{"formula": "Hg2CdSeTe2", "sg": "P3m1", "xc": "WC", "calculated band gap Eg [eV]": 0.00}
{"formula": "BaCu3O4", "sg": "Pm-3n", "xc": "LAK", "calculated band gap Eg [eV]": 0.00}